| Formula | Symmetry | Case | Method | Remark | Result |
|---|---|---|---|---|---|
| rutile VO2 | P42/mnm | (100) surface, 11.5 Å film | DFT (LDA) | - | DOS near EF (about ±0.2 eV) 0.528 states/eV per atom; spin polarisation near the Fermi level 73.01 %; maximum spin magnetic moment on a single atom 1.227 μ_B |
| cadmium dichloride | P4̄m2 | freestanding sheet, number of layers: 1 | DFT (LDA) | doubtful | harmonic average of the effective mass of holes over crystal directions 1.443 m₀ |
| AlCu₆Sn | Pmm2 | neutral Cu vacancy (site 1 of 4), supercell size: 32 atoms | DFT-PBEsol | - | average nearest-neighbor outward relaxation at the defect site 0.001 Å; maximum atomic displacement in the host lattice 0.153 Å |
| tetragonal germanium(IV) oxide(110) surface | - | 6.3 Å slab | r²SCAN+D3(BJ)-ATM | - | ionization potential 8.46 eV |
| CuP2 | P21/c | Ag substituting for Cu, 1 in 8 | MACE-MPA-0+D3(BJ) (machine-learned potential) | - | substitution energy E_sub 0.49 eV |
| ordered Cd₀.₅Hg₀.₅S | P3m1 | - | PET-MAD-S 1.6 (machine-learned potential) | - | mean atomic volume 25.8 Å³/atom |
| InGaN2 | R3m | (11-20) surface, 6.8 Å film | DFT-r2SCAN | - | ionization potential 5.55 eV |
| NaTl | Fd-3m | (001) surface, 11.2 Å film | DFT-PBEsol | - | work function φ 3.00 eV |
| TaNbW2S8 | - | sheet | WC | doubtful: it includes the strain energy of another functional's geometry | alloy formation energy referenced to the corresponding NbWS₄ and TaWS₄ sheets -0.354 meV/atom |
| ordered AlP₀.₇₅As₀.₂₅ | I2₁2₁2₁ | - | DFT-PBE | - | CBM effective mass 0.33 m₀ |
| Cu2O | Pn-3m | (111) surface, 4.9 Å film | DFT-r2SCAN | - | mean nearest-neighbour distance 1.831 Å; distance between the top and bottom atomic planes of the slab 3.908 Å; minimum distance between any two atoms 1.809 Å |
| Mn₂Si₂Sm | I4/mmm | with -3% equibiaxial strain parallel to (001) in the ordered crystal's frame | DFT-r2SCAN | - | maximum spin magnetic moment on a single atom 5.121 μ_B |
| Br₂Cl₃Cs₃IRb₃ | Cmm2 | Se at the Br position, on 1 of 6 sublattice sites | DFT-PBEsol | - | theoretical largest Eg near the Fermi energy 3.154 eV; theoretical E_gap (HOMO-LUMO) 0.000 eV |
| CN₇Zr₈ | Fm3̄m | - | PET-OMAD-S (machine-learned potential) | - | mean atomic volume 11.9 Å³/atom |
| ordered InSe₀.₅S₀.₅(100) surface | Pmn2₁ | 4.0 Å slab | DFT (LDA) | - | EA 4.55 eV |
| ordered AlP₀.₅Sb₀.₅ | P3m1 | - | SevenNet-0+D3(BJ) (machine-learned potential) | - | mean atomic volume 24.0 Å³/atom |
| ordered Ga₀.₂Al₀.₈P₀.₄Sb₀.₆(112̄0) surface | R3m | 4.2 Å slab | DFT-PBEsol | - | mean nearest-neighbour distance 2.459 Å; distance between the top and bottom atomic planes of the slab 2.990 Å; minimum distance between any two atoms 2.296 Å |
| alpha-ThSi2-type lanthanum disilicide | - | Ga at the Si position, on 1 of 20 sublattice sites | r²SCAN+SOC | - | DOS near EF (about ±0.4 eV) 0.427 states/eV per atom |
| CsLaAsCl | R3m | Br substituting for Cl, 1 in 7 | DFT-PBEsol | - | theoretical largest Eg near the Fermi energy 1.519 eV; theoretical E_gap (HOMO-LUMO) 1.519 eV |
| Li₃Zn | Fm3̄m | Sn at the Zn position, on 1 of 8 sublattice sites | DFT-PBEsol | - | DOS near EF (about ±0.4 eV) 0.406 states/eV per atom |
| ordered Zr₀.₅Ti₀.₅Si₂ | Pm | - | DFT (LDA) | - | DOS near EF (about ±0.4 eV) 0.298 states/eV per atom |
| α-argentic fluoride | - | - | PBEsol+D3(BJ) | - | DOS near EF (about ±0.4 eV) 0.535 states/eV per atom |
| Al₃AsN₂ | Imm2 | neutral antisite As on the N sublattice, supercell size: 30 atoms, reference: pure elements | r²SCAN+SOC | doubtful: it includes the strain energy of another functional's geometry | formation energy E_f 2.87 eV |
| arsenic | Cmce | - | PBE+D3(BJ) | - | DOS near EF (about ±0.2 eV) 0.083 states/eV per atom |